According to harmonic transition-state theory on optB88-vdW//rev-vdW-DF2, the loss of one F atom from adsorbed Al(CH3)2F to the Mo(110) surface, leaving Al(CH3)2* and F* (remark: the same calculation in rev-vdW-DF2 missed its lab check on barriers; a pose with a barely broken bond is lower) has a log10 of the forward rate constant in s⁻¹ (200 °C) of 7.4, a log10 of the forward rate constant in s⁻¹ (300 °C) of 8.4 and a log10 of the forward rate constant in s⁻¹ (400 °C) of 9.2. According to harmonic transition-state theory on optB88-vdW//rev-vdW-DF2, the elementary step BHOC(CH3)(CHC(CH3)(O))(ads) → acac(ads) + BH(ads) on the Ru(0001) surface (acac: acetylacetonate) (remark: the same calculation in rev-vdW-DF2 missed its lab check on barriers) has a log10 of the forward rate constant in s⁻¹ (200 °C) of 0.1, a log10 of the forward rate constant in s⁻¹ (300 °C) of 2.3, a log10 of the forward rate constant in s⁻¹ (400 °C) of 3.9 and a log10 of the backward rate constant in s⁻¹ (300 °C, per site at unit coverages) of 6.6.